| Compound | Space group | System | Method | Remark | Result |
|---|---|---|---|---|---|
| Ni | Fm-3m, #225 | free-standing (110) slab, 0.73 nm thick,, thickness of 6 atomic planes | r2SCAN on rescaled PBEsol geometries | not checked against measurements | formation energy per atom relative to the parent bulk crystal at 0 K 0.443 eV per atom; excess energy per unit nominal surface area at 0 K 2.49 J/m2 |
| amorphous indium-zinc oxide (5:1 In:Zn) | - | O atom (bonded to 2 In and 2 Zn at 2.00 to 2.50 Å), quenched sample no. 7, free of defects | HSE06 on r2SCAN geometries | such values missed their lab check; a learned potential made the glass | electric quadrupole coupling constant C_Q of the O-17 nucleus 2.75 MHz |
| β-Si3N4(0001) with 6.0 NH2 and 6.0 NH per nm² | - | band of the antisymmetric C-H stretch of CH2 bonded to C and Ru (2 modes per cell) at the reacting site after the step Ru(dmbd)(CO)3 → Ru(dmbd)(CO)2* + CO (dmbd = 2,3-dimethylbutadiene), 1.5 nm² cell | r2SCAN+rVV10 | not checked against measurements; the product may have lower forms | infrared band strength per cell for out-of-plane polarisation 4.0 km/mol |
| 3C-CSi | - | substitutional Ir on the Si site (Ir_Si), 3C polytype, charge 0, spin 1/2, about Cs symmetry, nucleus: C with 3 Si at 1.87 to 1.91 Å and 1 Ir at 2.00 Å, 2.0 Å from the atom with the most spin | HSE | probably depends on the cell's size | principal ¹³C hyperfine coupling constant of smallest magnitude -4.87 MHz; middle principal component of the carbon-13 HFC tensor (ordered by magnitude) -4.93 MHz; largest-magnitude principal value of the ¹³C hyperfine tensor 12.7 MHz; core-polarization contribution to the ¹³C isotropic hyperfine coupling constant -5.35 MHz |
| amorphous gallium-zinc oxide (1:2 Ga:Zn) | - | O atom (bonded to 2 Ga and 1 Zn; 3.38 Å from the defect) at an O vacancy (charge +2; the missing O was bonded to 1 Ga and 3 Zn; nearest metals Zn at 2.3 Å, Zn at 2.8 Å, Zn at 3.3 Å, Zn at 3.3 Å and Zn at 3.6 Å) | LAK on r2SCAN geometries | such values missed their lab check; a learned potential made the glass; includes a lasting rearrangement of the glass | electric quadrupole coupling constant C_Q of the O-17 nucleus 4.54 MHz |
| Si | - | substitutional Ir atom (Ir_Si), net spin moment: 0 μB for charge +1, 1 μB for charge 0 | DD-r2SCAN | from an extrapolated curve; such barriers missed their lab check, and real ones can be far lower | classical barrier to electron trapping by the defect in charge state +1, from configuration-coordinate curves 0.34 eV; hole capture barrier E_b (classical, CCD, initial charge state q = 0) 0.65 eV |
| In-Ga-Zn oxide (amorphous, 2:1:3 metal atomic ratio) | - | O atom (bonded to 2 In, 1 Ga and 1 Zn; 2.78 Å from the defect) at an O vacancy (charge +2; the missing O was bonded to 2 In and 1 Zn; nearest metals In at 2.3 Å, In at 2.5 Å, Zn at 2.8 Å, Ga at 2.9 Å and Ga at 3.0 Å) | HSE06 on r2SCAN geometries | such values missed their lab check; a learned potential made the glass | electric quadrupole coupling constant C_Q of the O-17 nucleus 4.64 MHz |
| Zr adatom on W(100) | - | - | r2SCAN+rVV10 | the slab's magnetism may be an artefact | minimum adatom–W distance at the TS of the lowest-barrier hop 2.45 angstrom; z_TS − z_top(clean) for the lowest-barrier hop 1.36 angstrom; q_Bader at the saddle point of the easiest hop 0.86 e; adatom local spin magnetic moment, magnitude, by Hirshfeld analysis at the saddle of the minimum-barrier hop 0.03 μB |